Calculations on F at the O position (next to 3 Co and 1 Cu) in monoclinic Cu2CoCrO4 [C2/m] (substituted fraction x = 1/16) with DFT-PBEsol yield a total spin moment m_s of the cell of 1 μB and a maximum local spin moment of 2.349 μB. Calculations on orthorhombic K2TeI2Br2 [Fmmm] with DFT-PBEsol yield an aggregate compressional wave velocity V_P of 2.137 km/s, a polycrystalline shear wave velocity of 1.144 km/s and a Debye temperature Θ_D from the average sound velocity of 113.2 K. With DFT-PBEsol, we obtain for a neutral Al-on-Mg antisite in SrMgInAl2 [Imm2] (25-atom cell) a mean density of states in a window of roughly ±0.4 eV centred on E_F of 0.293 states/eV per atom. With DD-PBE0, we obtain for vanadium at the Zr position in m-ZrO2 (substituted fraction x = 1/8) (remark: doubtful: differences from other cells or methods may come from unequal k-meshes, smearings or other settings) a maximum local spin moment of 0.807 μB. With mBEEF, we obtain for Sc8PdCu2 [C2/m] a mean density of states in a window of roughly ±0.4 eV centred on E_F of 0.889 states/eV per atom. Calculations on a neutral missing Ti atom (site 1 of 3) in monoclinic Rb2Ti6O13 [C2/m] (42-atom simulation cell) with DFT (r2SCAN) (remark: doubtful) yield a computed largest energy gap near the Fermi level of 1.730 eV. With hybrid DFT (HSE06), we obtain for a neutral Sc vacancy (next to 7 Ag, 1 Bi and 6 Sc) in Sc6Ag5Bi [Immm] (24-atom cell) a mean density of states in a window of roughly ±0.4 eV centred on E_F of 0.589 states/eV per atom. With BLYP, we obtain for triclinic Ni2SeTe2 [P-1] a mean density of states in a window of roughly ±0.2 eV centred on E_F of 0.667 states/eV per atom. With DFT (r2SCAN), we obtain for cubic Ag12InAu3 [Im-3m] a mean density of states in a window of roughly ±0.4 eV centred on E_F of 0.248 states/eV per atom and a mixing enthalpy with respect to Pm-3m Ag3In and Pm-3m Ag3Au of -2.757 meV/atom. Calculations on a neutral H vacancy in NaMgIrH6 [F-43m] (36-atom cell) with r²SCAN+SOC yield a total spin moment m_s of the cell of 0.981 μB, a maximum local spin moment of 0.339 μB and a max. abs. orbital moment on a single atom of 0.007 μB. Calculations on the (001) surface of RbNa2AuO2 [Pnnm] (10.1 Å film) with HISS+SOC yield a computed E_g (direct) of 2.431 eV. With DFT (r2SCAN), we obtain for tetragonal Pt8Ni(100) [I4/mmm] (film thickness 8.2 Å) a mean density of states in a window of roughly ±0.2 eV centred on E_F of 1.331 states/eV per atom, a spin polarization P close to the Fermi level of -24.77 % and a maximum local spin moment of 1.177 μB. With DD-PBE0, we obtain for orthorhombic Cu2InAlO4 [Pmma] a computed largest energy gap near the Fermi level of 2.703 eV and a computed gap between the highest occupied and lowest unoccupied levels of 2.703 eV. With HSE03, we obtain for orthorhombic NbPd2(010) [Immm] (film thickness 9.8 Å) (remark: doubtful: it includes the strain energy of another functional's geometry) a surface energy of 2.40 J m⁻². With r²SCAN+D3(BJ)-ATM, we obtain for W substituting for Ca in cubic antiperovskite Ca3GeO [Pm-3m] (1 in 24) (remark: doubtful: the moment doesn't fit the electron count, so bands are partly filled on this k-mesh) a computed gap between the highest occupied and lowest unoccupied levels of 0.000 eV. Calculations on the neutral Ni self-interstitial in trigonal K2PdNiH6 [P-3m1] (pure-element reservoirs, 30-atom supercell) with DFT (LDA) (remark: doubtful: it includes the strain energy of another functional's geometry) yield a formation energy of 1.09 eV.